First-principles data

Formula & Space group & Case & Theory & Remark & Result & experimental value \\
\hline
ω-Zr & P6/mmm & (10-10) surface & r2SCAN & - & surface energy per unit area 2.05 J m-2 & Zr (α (hcp), P63/mmc): mean surface energy = 1.9 J/m² \\
silver phosphide Ag$_{2}$P$_{3}$ & C2/m & (010) slab, another termination & r2SCAN & may be polar & surface energy per unit area 0.87 J m-2 & - \\
strontium gold phosphide SrAu$_{2}$P$_{4}$ & Fddd & - & r2SCAN & - & cell volume per atom 22.3 A^3/atom & - \\
beryllium diphosphide & C2/c & - & an optimally tuned hybrid (PBE-based) & - & calculated smallest vertical gap minus fundamental gap at the optimally tuned hybrid level 0.10 eV; tuned percentage of short-range HF exchange 23.8 %; Wannier spread Ω of the orbital used for tuning 2.58 Å² & - \\
Zr5Pb3 & P63/mcm & (11-22) surface & r2SCAN+rVV10 & - & work function 3.86 eV & - \\
Sc2Te3 & Fddd & (102) surface & r2SCAN+rVV10 & - & surface energy per unit area 0.59 J m-2 & - \\
Ca$_{3}$Si$_{2}$O$_{6}$(OH)$_{2}$·2H$_{2}$O & Cc & - & r2SCAN & - & bulk elastic modulus 76 GPa & - \\
strontium titanium oxide Sr$_{2}$Ti$_{3}$O$_{8}$ & C2/m & - & r2SCAN & - & static k value 80.2 & - \\
lithium scandium telluride LiScTe$_{2}$ & P-3m1 & - & r2SCAN+rVV10 & - & cell volume per atom 25.5 A^3/atom & - \\
Sr$_{24}$Ca$_{7}$GeO$_{32}$ & R3m & - & r2SCAN & - & density ρ 4.67 g/cm³; signed distance to the hull of all other phases (positive above) 56 meV/atom; energy of cohesion 5.32 eV per atom & - \\
Ca2H3Br & P-3m1 & - & r2SCAN & - & density ρ 3.01 g/cm³; signed distance to the hull of all other phases (positive above) 14 meV/atom; energy of cohesion 3.17 eV per atom & - \\
rock-salt NbC & Fm-3m & (100) surface & the study of adsorption in HSE06+D4 (starting from r2SCAN's structures) & - & HSE06-D4 E$_{ad}$ of H 0.273 eV & - \\